* BaCoZnAl (R3m), +4.5% biaxial strain in the (11-20) plane, other dimensions held: r2SCAN mean nearest-neighbour (NN) spacing 2.694 Å, shortest Al nearest-neighbour distance 2.503 Å, largest Al–ligand distance in the first coordination shell 2.612 Å
* Sr₄PbSeI₂ (P2/m), on the lattice of Ba4PbSeI2: r2SCAN mean nearest-neighbour (NN) spacing 3.406 Å, mean bond length between the Sr site and its 6 nearest neighbours 3.562 Å
* Rb2N2F (C2/m), on the lattice of K2N2F: r2SCAN mean nearest-neighbour (NN) spacing 2.074 Å, mean bond length between the Rb site and its 8 nearest neighbours 2.819 Å
* ordered Ba₀.₇₅Ca₀.₂₅S (P4/mmm), on the lattice of Ba3CaSe4: HSE06 mean nearest-neighbour (NN) spacing 3.093 Å, mean bond length between the S site and its 6 nearest neighbours 3.246 Å
* ordered Hf₀.₅Ti₁.₅N (Imma), on the lattice of Ti3VN2: PBEsol mean nearest-neighbour (NN) spacing 2.001 Å, mean bond length between the Hf site and its 3 nearest neighbours 2.057 Å
* LaTlInYSe₄ (P2/m), on the lattice of LaTlInBiSe4: r2SCAN mean nearest-neighbour (NN) spacing 3.031 Å, mean bond length between the Y site and its 6 nearest neighbours 2.914 Å
* Sc2Cu2Al2InSn (Cmmm), +2.25% biaxial strain in the (100) plane, other dimensions held: r2SCAN mean nearest-neighbour (NN) spacing 2.922 Å, shortest Sc nearest-neighbour distance 2.957 Å, largest Sc–ligand distance in the first coordination shell 3.005 Å
* cubic zinc telluride, +1.2% shear strain between [110] and [001]: HSE06 mean nearest-neighbour (NN) spacing 2.656 Å, shortest Te nearest-neighbour distance 2.656 Å, largest Te–ligand distance in the first coordination shell 2.667 Å
* AuCd₄ (I4/m), on the lattice of AuAg4: r2SCAN mean nearest-neighbour (NN) spacing 2.892 Å, mean bond length between the Cd site and its 12 nearest neighbours 2.906 Å
* Cs₄CdSc₂Cl₁₂ (R3̄m), +1.12% shear strain between [11-20] and [1-100]: HSE06 mean nearest-neighbour (NN) spacing 2.744 Å, shortest Cs nearest-neighbour distance 3.552 Å, largest Cs–ligand distance in the first coordination shell 3.977 Å
* HfZr3NbN5 (Imm2), +4.5% shear strain between [001] and [010]: r2SCAN mean nearest-neighbour (NN) spacing 2.250 Å, shortest Zr nearest-neighbour distance 2.267 Å, largest Zr–ligand distance in the first coordination shell 2.316 Å
* ZrTi₂Se₆ (P3̄1m), on the lattice of ZrSn2Se6: r²SCAN+D3(BJ) mean nearest-neighbour (NN) spacing 2.625 Å, mean bond length between the Ti site and its 6 nearest neighbours 2.613 Å
* CdInGaGeN₄ (I4̄), -3% uniaxial strain along [100], other dimensions held: HSE06 mean nearest-neighbour (NN) spacing 1.941 Å, shortest N nearest-neighbour distance 1.847 Å, largest N–ligand distance in the first coordination shell 2.225 Å
* La₄NiO₈ (Cmmm), +3% shear strain between [010] and [001]: r2SCAN mean nearest-neighbour (NN) spacing 2.078 Å, shortest Ni nearest-neighbour distance 1.829 Å, largest Ni–ligand distance in the first coordination shell 1.994 Å
* NbNi₂ (P6₃/mmc), -3% biaxial strain in the (0001) plane, other dimensions held: r2SCAN mean nearest-neighbour (NN) spacing 2.438 Å, shortest Ni nearest-neighbour distance 2.289 Å, largest Ni–ligand distance in the first coordination shell 2.358 Å
* OsCl4 (Cmmm), +2% biaxial strain in the (001) plane, other dimensions held: HSE06+D3 mean nearest-neighbour (NN) spacing 2.303 Å, shortest Cl nearest-neighbour distance 2.253 Å, largest Cl–ligand distance in the first coordination shell 2.377 Å
* WNi2 (Cmcm), +2% biaxial strain in the (001) plane, other dimensions held: r2SCAN mean nearest-neighbour (NN) spacing 2.541 Å, shortest W nearest-neighbour distance 2.546 Å, largest W–ligand distance in the first coordination shell 2.656 Å
* Hf4FeCu3 (Pmmm), +2.4% biaxial strain in the (001) plane, other dimensions held: PBEsol mean nearest-neighbour (NN) spacing 2.726 Å, shortest Cu nearest-neighbour distance 2.737 Å, largest Cu–ligand distance in the first coordination shell 3.255 Å
* Hg₃STe₂ (Imm2): r2SCAN (remark: doubtful) mean nearest-neighbour (NN) spacing 2.666 Å, length of lattice vector b 13.56 Å
* Al6Se3S2 (R-3m), on the lattice of In6Se3S2: r2SCAN mean nearest-neighbour (NN) spacing 2.694 Å, average Al-site bond length (first coordination sphere) 2.960 Å
* TiSn₃S₇Te (P3m1), +2.4% uniaxial strain along [11-20], other dimensions held: r²SCAN+rVV10 mean nearest-neighbour (NN) spacing 2.569 Å, shortest Te nearest-neighbour distance 2.898 Å, largest Te–ligand distance in the first coordination shell 2.899 Å
* orthorhombic copper metagermanate, +1.5% shear strain between [001] and [100]: r²SCAN+D3(BJ) mean nearest-neighbour (NN) spacing 1.792 Å, shortest Cu nearest-neighbour distance 1.935 Å, largest Cu–ligand distance in the first coordination shell 1.938 Å
* Ni3Pt4Cu (P4/mmm), +3% uniaxial strain along [001], other dimensions held: PBEsol mean nearest-neighbour (NN) spacing 2.637 Å, shortest Pt nearest-neighbour distance 2.625 Å, largest Pt–ligand distance in the first coordination shell 2.694 Å
* Au₂AsSe (R3̄m), on the lattice of Au2SbSe: r2SCAN mean nearest-neighbour (NN) spacing 2.771 Å, mean bond length between the As site and its 6 nearest neighbours 2.750 Å
* LaNi (Cmcm), +2% biaxial strain in the (001) plane, other dimensions held: r2SCAN mean nearest-neighbour (NN) spacing 2.816 Å, shortest La nearest-neighbour distance 2.976 Å, largest La–ligand distance in the first coordination shell 3.364 Å
* LiSbSe₂ (R3̄m), on the lattice of InSbSe2: PBEsol mean nearest-neighbour (NN) spacing 2.947 Å, mean bond length between the Li site and its 6 nearest neighbours 3.009 Å
* ordered In₀.₂₅Al₀.₅Ga₀.₂₅Sb₀.₇₅As₀.₂₅ (Pm), +2% biaxial strain in the (001) plane, other dimensions held: r2SCAN mean nearest-neighbour (NN) spacing 2.637 Å, shortest Ga nearest-neighbour distance 2.632 Å, largest Ga–ligand distance in the first coordination shell 2.745 Å
* Mn₂Zn₂N (P4/mmm), on the lattice of Mn2Cu2N: PBEsol mean nearest-neighbour (NN) spacing 2.059 Å, mean bond length between the Zn site and its 2 nearest neighbours 1.927 Å
* Mg₂Cr₂O₇ (C2/m), spins 120° spiral: PBEsol mean nearest-neighbour (NN) spacing 1.769 Å
* Ba₂BiAsO₆ (R3̄), on the lattice of Ba2BiSbO6: PBEsol (remark: doubtful) mean nearest-neighbour (NN) spacing 2.159 Å
* K₂AuGaF₆ (C2/m): PBEsol (remark: doubtful) mean nearest-neighbour (NN) spacing 2.058 Å, length of lattice vector b 9.887 Å
* Ag₂CuAl₄ (R3̄m), on the lattice of Ni2CuAl4: r2SCAN mean nearest-neighbour (NN) spacing 2.427 Å, mean bond length between the Ag site and its 11 nearest neighbours 2.577 Å